First-principles data

PBEsol on r2SCAN geometries predicts that one impact of a neutral 25 eV Br atom on dimerized Si(100) (2×1) with a single Br chemisorbed on every dimer atom (incident along the normal, aimed at a point 0.1 Å from the highest Si atom, on a line that passes 0.77 Å from Br 2.1 Å above the top and 0.10 Å from Si at the top, slab at 0 K, at the moment of the greatest force on the projectile) (remark: not checked against measurements; one trajectory, not a mean) has a system potential energy measured from that of the unperturbed target and the free projectile of 9.35 eV.
PBEsol on r2SCAN geometries predicts that one impact of a neutral 50 eV Kr atom on bare monoclinic HfO2(-111) (incident along the normal, aimed at a point 0.1 Å from the highest Hf atom, on a line that passes 1.69 Å from O at the top and 0.10 Å from Hf 0.9 Å below the top, slab at 0 K, at the moment of the greatest force on the projectile) (remark: not checked against measurements; one trajectory, not a mean) has a system potential energy measured from that of the unperturbed target and the free projectile of 34.59 eV.